DFT results

According to GGA-PBEsol, HfTi$_2$NiSi$_4$ [Pm, #6] (under an applied pressure of 20 GPa) has a unit-cell parameter a of 4.916 Å, a b lattice parameter of 3.832 Å, a cell length c of 5.685 Å, a crystallographic density D$_x$ of 7.116 g/cm³, a nearest-neighbor distance averaged over all atoms of 2.396 Å and a smallest first-neighbour distance of titanium of 2.491 Å.